First-principles data

According to DFT-HSE06, La on Hf's site next to interstitial Cu in monoclinic HfO2 (P21/c) (charge +1, spin 1/2, about C1 symmetry, nucleus: Hf with 7 O at 2.06 to 2.21 Å and 1 Cu at 2.56 Å, 2.56 Å from the atom with the most spin) (remark: hardly checked against measurements for such a metal; the isotropic part lacks core polarization) has a principal component of A(¹⁷⁷Hf) with the smallest absolute value of -4.96 MHz, a ¹⁷⁷Hf HFC principal value A_ii (second largest in magnitude) of -5.29 MHz and a principal component of A(¹⁷⁷Hf) with the largest absolute value of -6.03 MHz.
At the DFT-HSE06 level, the point defect Zn_Hf in HfZrO4 (Pc, #7) (polar orthorhombic phase, Hf and Zr in alternate (001) planes, charge -1, spin 1/2, about C1 symmetry, nucleus: Hf with 7 O at 2.03 to 2.27 Å, 4.69 Å from the atom with the most spin) (remark: this charge is never the stable one; the isotropic part lacks core polarization) shows a principal component of A(¹⁷⁷Hf) with the smallest absolute value of 2.25 MHz, a ¹⁷⁷Hf HFC principal value A_ii (second largest in magnitude) of 2.30 MHz and a principal component of A(¹⁷⁷Hf) with the largest absolute value of 5.03 MHz.